First-principles data

BEEF-vdW on rescaled rev-vdW-DF2 geometries predicts that C out-diffusion at the Si-terminated tetragonal WSi2(112) surface (absorbed C (up to 2.15 Å deep) to adsorbed, each in its lowest-energy site, 1.2 atoms/nm²) (remark: not checked against measurements; a lower route may have been missed) has an overall barrier (without zero-point energy) of 0.39 eV.
RPBE//rev-vdW-DF2 predicts that the loss of SiCl2 from adsorbed cyclo[C(CH2CH3)(SiCl2)CHCHCHCH] to give EtCp(ads) and SiCl2(ads) on CsCl-type RuSi(110) with a terminating layer of Ru and Si has an activation barrier from the adsorbed reactant of 0.86 eV.
r2SCAN+rVV10 predicts that a surface Ti atom (bonded to H and 8 Si, and to C of the adsorbate; level with the adsorbate-free surface's top heavy atom; one of 2 alike) beside intact adsorbed GaEt3 on bare (001) surface of C54-TiSi2 (surface concentration Γ = 0.64 nm⁻²) (remark: the thin slab distorts; the surface is metastable, as it has a lower form; at best metastable, as a reacted form is lower) has a bond length Ti-H of 2.18 Å, a shortest bond length Ti-Si of 2.55 Å, a longest bond length Ti-Si of 2.85 Å and a bond length Ti-C (to the adsorbate) of 2.76 Å.
r2SCAN ΔSCF predicts that Hf on Si's site next to a vacancy of O in α-quartz SiO2 [P3221] (charge 0, atom: O with 1 Si at 1.61 Å and 1 Hf at 1.90 Å, 1.9 Å from the defect) (remark: such values missed their lab check) has a core-level O 1s binding-energy shift (relative to the perfect crystal) of -0.76 eV, an initial-state part of the O 1s shift (relative to the perfect crystal) of -0.11 eV and a final-state (screening) part of the O 1s shift (relative to the perfect crystal) of -0.65 eV.
LAK with a full core hole on r2SCAN geometries gives an O atom (neighbours Zn at 1.92 Å (which has 5 O), In at 2.07 Å (5 O), In at 2.10 Å (6 O)) in amorphous In-Ga-Zn oxide (In:Ga:Zn = 3:1:2) (defect-free, quenched sample 1, 1 eV broadening, energy scale calibrated to ZnO's measured peak) (remark: such values missed their lab check; a learned potential made the glass) an onset of the O K-edge absorption (where the cross-section reaches 0.25 Mb) of 531.29 eV, a centroid of the O K-edge absorption (over 528 to 548 eV) of 538.58 eV, a peak energy of the O K-edge absorption (1st of 4 peaks) of 532.9 eV, a peak energy of the O K-edge absorption (2nd of 4 peaks) of 534.9 eV, a peak energy of the O K-edge absorption (3rd of 4 peaks) of 542.5 eV and a peak energy of the O K-edge absorption (4th of 4 peaks) of 545.1 eV.
r2SCAN-D4//PBE0-D3(BJ) predicts that the gas-phase reaction Se(OSiMe3)2 → Se(OSiMe3) + OSiMe3 (remark: not checked against measurements) has a bond dissociation enthalpy at 298 K of 279.4 kJ/mol.
r2SCAN+rVV10 predicts that an M-phase (P21/c) Hf0.5Zr0.5O2 (111) film with 5 layers of metal ions and vacuum on both sides (ordering: alternating Hf/Zr planes, surface substitution: O → 2 Cl, substitutions per face per cell: 1, cell area: 49 Å²) (remark: not checked against measurements) has a mean bond length of Cl bound to 2 cations (at the surface) of 2.65 Å, a mean Bader charge of Cl bound to 2 cations (at the surface) of -0.68 e, a mean bond length of O bound to 2 cations (at the surface) of 1.97 Å, a mean Bader charge of O bound to 2 cations (at the surface) of -1.23 e, a mean bond length of O bound to 3 cations (at the surface) of 2.15 Å and a mean Bader charge of O bound to 3 cations (at the surface) of -1.32 e.
DFT (r2SCAN) predicts that a Zn atom (bonded to 4 O; 3.71 Å from the defect) at an O vacancy holding one H (charge -1; as H on metal; the missing O was bonded to 2 In and 2 Zn; nearest metals Zn at 1.8 Å, In at 2.0 Å, In at 2.3 Å, Zn at 2.4 Å and Zn at 3.3 Å) in amorphous In-Zn-O with In:Zn = 1:3 (remark: such values missed their lab check; a learned potential made the glass; it may ionize in a larger cell; metals trap two of the electrons, and in HSE06 such forms are almost never as stable as charge +1; the sign means little, as η is near 1) has a quadrupole coupling C_Q of ⁶⁷Zn of -27.9 MHz and a field-gradient asymmetry η of 0.91.